DFT results

| Crystal | Symmetry | Theory | Result |
|---|---|---|---|
| Pt2SSeTe2 | P3m1 | optB88-vdW | formation energy -0.35 eV atom⁻¹ |
| Au2WS4 | C2/m | rev-vdW-DF2 | average DOS within approximately ±0.4 eV of the Fermi level 0.318 states/eV per atom; energy relative to the P-42m ordering 91.82 meV/atom |